First-principles data

compound & space group & case & method & remark & result \\
\hline
ZnS in the flat-layer P6_3/mmc-type hexagonal structure (planarity imposed), 41.7% of cation sites occupied by Mg & - & unstressed, disorder represented by a single Zn₂₈Mg₂₀S₄₈ quasirandom cell & HSE06 on r2SCAN+rVV10 geometries & not checked against measurements & VBO vs. wurtzite phase, anion-site alignment 0.44 eV; conduction band edge position relative to the wurtzite conduction band edge, aligned at the anions -0.63 eV \\
gas-phase conversion of InF₃ to InBrF₂ via protonolysis by HBr with release of HF & - & - & ωB97X-D3(BJ) & - & distance between the newly bonded In and Br atoms in the first product 2.40 angstrom; Mayer's bond order for the new indium-bromine bond in the first-listed product 1.11; Hirshfeld atomic charge of indium in product 1 0.82 e; distance between the newly bonded H and F atoms in the second product 0.93 angstrom; Mayer's bond order for the new hydrogen-fluorine bond in the second-listed product 0.97 \\
adsorbed CH₃ on Me-amd-precovered (3.0 nm⁻²) Al/Ni-terminated NiAl(110) & - & 1.64 nm² cell, Me-amd: N,N'-dimethylacetamidinate & r2SCAN+rVV10//rev-vdW-DF2 & the same calculation in rev-vdW-DF2 missed its lab check on clean surfaces & E_ads (negative if bound) -1.64 eV \\
indium gallium oxide (amorphous, 1 In per 5 Ga) & - & O atom (bonded to 1 In and 2 Ga at 1.80 to 2.16 Å), pristine, quenched model 5 & r2SCAN meta-GGA & such values missed their lab check; a learned potential made the glass & C_Q(¹⁷O) 5.00 MHz; electric field gradient asymmetry parameter 0.35 \\
surface reaction SiH₂Cl₂_ad → SiHCl₂_ad + H_ad on Si-terminated Mo₃Si(110) in the presence of 5.9 coadsorbed I per nm² & - & surface cell area 1.35 nm² & harmonic transition-state theory on r2SCAN+rVV10//rev-vdW-DF2 & the same calculation in rev-vdW-DF2 missed its lab check on clean surfaces' barriers; any barrier to entering the layer is left out & log10 of the reactive sticking coefficient at 300 °C, neglecting site blocking by the layer -11.4 \\
cubic Au (gold) & Fm3̄m, cubic & Cr_Au at the 60° 1/2⟨110⟩ dislocation, b = 1/2⟨110⟩, line direction ⟨110⟩, slip plane (111), defect spacing of 8.7 Å along the line & DFT (PBEsol) & the same calculation in r2SCAN missed its lab check in other metals; only the best place tried, as it's hardly bound or is repelled & defect–dislocation binding energy, positive for attraction 0.01 eV \\
hydroxyl-covered (0001) face of alpha-Al₂O₃ bearing 15.3 bridged OH groups per square nanometre & - & Cl atom (bonded to Nb; accepting an H bond from O; one of 5 alike) of intact adsorbed NbCl5, coverage 0.73 × 10¹⁴ cm⁻² & PBEsol ΔSCF on r2SCAN+rVV10 geometries & its lab check passed, but had no case like this; a bond of the surface opens & binding energy Eb of the chlorine 2p3/2 level with respect to the vacuum level of the surface without adsorbates (calibrated to one measured line) 203.11 eV \\
ZrCp(NMe2)3 adsorbed on bare β-Si3N4(0001) & - & molecular adsorbate, areal density 0.67 nm⁻² & r2SCAN+rVV10 & not checked against measurements; partly dissociated, with a bond stretched by over 18%; the surface is metastable, as it has a lower form & adsorption energy E_ads (negative = exothermic) -7.69 eV \\
orthorhombic antipolar ZrO₂ (space group No. 61, Pbca) containing neodymium on 6.25% of its cation sites and charge-balancing oxygen vacancies on 1.56% of its O sites & - & polar-phase (001) in-plane lattice, ε∥ = 0%, this phase in its lowest-energy epitaxial orientation, single quasirandom Zr₃₀Nd₂O₆₃ supercell & HSE06 on r2SCAN+rVV10 geometries & not checked against measurements; 4f levels left out & shift of the highest occupied level from its position in the polar Pca2_1 film, using anion alignment -0.08 eV; ΔEC relative to the polar Pca21 film (aligned at the anions) 0.05 eV \\
rutile tin dioxide & P4₂/mnm, tetragonal & pair made of Nb substituting for Sn and Zn substituting for Sn (Nb_Sn–Zn_Sn), Q = +1, S = 1, ~C1 & r2SCAN on HSE06 geometries & - & total spin population on the Nb atoms 0.00 electrons; total spin population on the O atoms 2.04 electrons; total spin population on the Sn atoms -0.04 electrons; total spin population on the Zn atoms 0.01 electrons \\
tetragonal ZrSiO₄ (zirconium silicate) & I4₁/amd, tetragonal & P substituting for O (P_O), dopant-favourable growth limit, (Δμ_P, Δμ_O) = (0, -4.11) eV with respect to the elements & r2SCAN with HSE06 band edges & an unsure finite-size correction; not checked against measurements & formation energy in the +7 charge state with the Fermi level at the valence band maximum -12.51 eV; formation energy in the +5 charge state with the Fermi level at the valence band maximum -9.39 eV; formation energy in the +4 charge state with the Fermi level at the valence band maximum -6.07 eV; formation energy in the +3 charge state with the Fermi level at the valence band maximum -4.28 eV \\
GaN (gallium nitride) & - & pair made of Cd substituting for Ga and interstitial Li (Cd_Ga–Liᵢ), charge +1, spin 1/2, about Cs symmetry, nucleus: Li with 3 N at 1.97 Å, 5 Ga at 2.34 to 2.41 Å and 1 Cd at 2.40 Å, part of the defect, 3.95 Å from the atom with the most spin & DD-PBE0 on HSE06 geometries & - & isotropic HFCC of ⁷Li -0.28 MHz; anisotropic ⁷Li hyperfine constant b (A∥ = a + 2b) 0.22 MHz; ⁷Li quadrupolar coupling constant CQ -0.22 MHz; net unpaired spin inside the atomic Voronoi polyhedron 0.000 electrons \\
interstitial Sr in amorphous AlN & - & mean of per-cell minimum-energy sites & DD-PBE0 on r2SCAN geometries & not checked against measurements; a learned potential made the glass; a charge between them is left out, as it didn't stay on the guest & (2+/0) CTL above the VBM 2.73 eV \\
gas-phase conversion of CuCl to Cu(CH₃CH₂O) via protonolysis by CH₃CH₂OH with release of HCl & - & - & collision-limit rate theory on CCSD(T)//ωB97X-D3(BJ) & the same calculation in ωB97M-V missed its lab check on rates; no saddle was found, and the real rate may be far lower; the pair may be trapped as a complex & log10 of an upper limit on the rate constant (cm³ molecule⁻¹ s⁻¹) at 100 °C in the high-pressure limit -25.9; log10 of an upper limit on the rate constant (cm³ molecule⁻¹ s⁻¹) at 200 °C in the high-pressure limit -22.4; log10 of an upper limit on the rate constant (cm³ molecule⁻¹ s⁻¹) at 300 °C in the high-pressure limit -20.1; log10 of an upper limit on the rate constant (cm³ molecule⁻¹ s⁻¹) at 400 °C in the high-pressure limit -18.5 \\
the reaction Si3H8* → SiH3SiH2SiH2* + H* on Si-terminated IrSi(011) (axes b < a < c) precovered with 2.5 CH2CHCH2 per nm² & - & 1.57 nm² cell & RPBE//rev-vdW-DF2 & the saddle has no imaginary mode on a rigid slab; the layer rearranges into a higher form than its reference, and a lower one may exist; the saddle is mainly another motion than the bond's breaking; it binds differently on the clean surface; the clean surface's value is doubtful & change in transition-state energy from the clean surface, with both energies relative to the gas 0.79 eV \\
monoclinic ZrO2 & P21/c & Mo on Zr's site, in its lowest form at each charge & HSE06 hybrid DFT & not checked against measurements & (+/0) CTL above the VBM 2.69 eV; dε(+1/0)/dP, referenced to the VBM 7 meV/GPa; d[EC − ε(+1/0)]/dP -11 meV/GPa \\
silanol-terminated SiO₂ (α-cristobalite, (101) face) with 4.9 single ≡Si–OH sites per nm² & - & V atom (in Cl2H2NV; bonded to N and 2 Cl, and to O of the surface) of the adsorbed product of the step O-VCl3* + NH3 → O-VCl2(NH2)* + HCl (earlier: VCl4 binds at O-H and loses Cl as HCl), coverage 0.61 × 10¹⁴ cm⁻² & PBEsol ΔSCF on r2SCAN+rVV10 geometries & its lab check passed, but had no case like this; its calibration, in a metal, may not carry over; the product may have lower forms; less sure, as electrons probably drifted into a level that the hole pulls down; about the mean of a spin-split line; less sure for a transition metal in a compound & binding energy Eb of the vanadium 2p3/2 level with respect to the vacuum level of the surface without adsorbates (calibrated to one measured line) 521.72 eV \\
CHCCHCHC adsorbed on Al/Cu-terminated η2-CuAl(001) (axes b < c < a) & - & - & r2SCAN+rVV10//rev-vdW-DF2 & the same calculation in rev-vdW-DF2 missed its lab check & formation energy ΔEf with respect to gaseous CH₄ and H₂ 7.61 eV \\
SiH₂Cl₂* → SiH₂Cl* + Cl* elementary reaction on Si-terminated NiSi₂ ((111) facet) with an Cl precoverage of 8.7 per nm² & - & surface cell area 1.15 nm² & RPBE//rev-vdW-DF2 & not checked against measurements; the surface itself rearranges; the layer rearranges into a higher form than its reference, and a lower one may exist & reaction energy at infinite separation of the adsorbed species 3.29 eV \\
cubic NbC (niobium carbide) & Fm3̄m, cubic & boron trapped by the carbon vacancy, B uptake from B₂H₆ with H₂ evolution, at a site bordered by 6 Nb, counting the cost of creating the vacancy by moving one C to its elemental phase & RPBE on rescaled r2SCAN geometries & not checked against measurements; the defect's cell may have distorted, which slightly raises its energy & solution energy E_sol excluding zero-point energy 0.29 eV; ZPE-corrected solution energy (ZPE from r2SCAN) -0.02 eV \\
hexagonal La2O3 & P-3m1 & Fe on La's site, charge 0, spin 5/2, about C3v symmetry, nucleus: O with 1 Fe at 1.93 Å and 3 La at 2.37 Å, 1.93 Å from the atom with the most spin & DD-PBE0 on HSE06 geometries & - & ¹⁷O Fermi contact term -11.9 MHz; anisotropic ¹⁷O hyperfine coupling constant b (A∥ = a + 2b) -2.92 MHz; ¹⁷O CQ -2.16 MHz; net unpaired spin inside the atomic Voronoi polyhedron 0.191 electrons \\
indium zinc oxide (amorphous, 5 In per 1 Zn) & - & O atom (bonded to 3 In and 1 Zn at 2.04 to 2.20 Å), pristine, quenched model 5 & r2SCAN meta-GGA & such values missed their lab check; a learned potential made the glass & C_Q(¹⁷O) 1.74 MHz; electric field gradient asymmetry parameter 0.10 \\
Sb diffusion in bulk hcp Ru & - & - & r2SCAN meta-GGA & this method missed its lab check & activation energy for diffusion (including any defect formation energy) 4.74 eV \\
SiCl4 adsorbed on Co/Si-terminated CoSi(100) precovered with 6.8 Cl per nm² & - & 1.17 nm² cell & optB88-vdW//rev-vdW-DF2 & the same calculation in rev-vdW-DF2 missed its lab check on clean surfaces; it binds differently on the clean surface & ΔΔE_ads vs. clean surface (positive = weaker binding) 0.20 eV \\
interstitial Pt in amorphous Ta₄N₅ & - & initially placed in the largest voids and relaxed, averaged over sites & PBEsol on r2SCAN geometries & not checked against measurements; a learned potential made the glass; an estimate, as the glass settled further at some sites & solution energy with bulk platinum as the reference state 0.20 eV \\
GaP (F-43m) with C on 6.25% of the P sites (1.5×10²¹ cm⁻³) & - & periodic array of neutral dopants, at the undoped r2SCAN lattice, no spin-orbit coupling & r2SCAN meta-GGA & the same calculation in HSE06 missed its lab check & optical hole mass with EF shifted rigidly in the undoped host bands to give the same hole count 0.483 m₀; unscreened plasma energy of the undoped host in the rigid-band approximation at the same hole concentration 2.10 eV \\
cubic GaSb (gallium antimonide) & F4̄3m, cubic & struck Ga lattice atom, 144-atom simulation box at 0 K, individual trajectory at recoil energy 7.57 eV, 4 bonded Sb neighbours, impulse along [0.27 -0.77 1] at 48° to the direction towards one of them, Ga atom 4.2 Å forward along the recoil axis and 1.1 Å off it & r2SCAN molecular dynamics & - & instantaneous KE of the primary recoil (t = 5.19 fs) 7.37 eV; instantaneous KE of the primary recoil (t = 7.68 fs) 7.16 eV; instantaneous KE of the primary recoil (t = 12.78 fs) 6.56 eV; instantaneous KE of the primary recoil (t = 18.13 fs) 5.83 eV; instantaneous KE of the primary recoil (t = 26.81 fs) 4.88 eV; instantaneous KE of the primary recoil (t = 39.38 fs) 4.32 eV \\
regular Si atom (as a self-trapping site) near the interface of SiO2 on Si3N4 & - & 2.4 Å from interface 1 in a-Si₃N₄, coordinated by 4 N & r2SCAN meta-GGA & one site in one model; one charge is only metastable; the glass itself may hold the carrier; the same calculation in HSE06 missed its lab check & (-1/-2) charge transition level above the VBM of amorphous Si₃N₄ 3.58 eV \\
the aqueous reaction H2O + Ga(OH)2(NHGaCl2(H2O))(H2O) → Ga(OH)2(NH2)(H2O) + GaCl2(OH)(H2O) & - & undissociated molecules at 1 mol/L in pure water, no explicit solvent & ωB97M-V/C-PCM//B3LYP-D4 & checked against only a few measurements & reaction Gibbs energy ΔrG at 25 °C 2.7 kJ/mol \\
gallium zinc oxide (amorphous, 5 Ga per 1 Zn) & - & O atom (bonded to 3 Ga; 2.35 Å from the defect) at interstitial H (charge -1; as a hydroxyl; nearest metals Ga at 2.4 Å, Ga at 2.5 Å, Ga at 2.6 Å, Ga at 3.1 Å and Ga at 3.2 Å) & r2SCAN meta-GGA & not checked against measurements; a learned potential made the glass; metals trap two of the electrons; includes a lasting rearrangement of the glass; without the cell's charged background, about 0.2 eV higher per unit of positive charge; with the core hole its sign may differ & initial-state O 1s core-level binding energy shift relative to the O average in the defect-free film 0.67 eV; O 1s binding energy shift without final-state effects, relative to the same atom in the absence of the defect -0.10 eV \\
cubic W (tungsten) & Im3̄m, cubic & random substitution of tungsten by argon, 3.0 for every 100 atomic sites of the perfect crystal & r2SCAN on PBEsol geometries & - & density of states at the Fermi level 0.42 states/(eV atom) \\
CoCl adsorbed on Al/Co-terminated CoAl(110) precovered with 17.6 Co per nm² & - & 0.91 nm² cell & rev-vdW-DF2 & an adsorbed state may be short-lived & shortest bond between an Co atom of the adsorbate and an Co atom of the surface 2.23 angstrom; shortest Cl–Co bond length between adsorbate and surface 2.31 angstrom; Co-Cl bond length of the adsorbed species 2.23 angstrom \\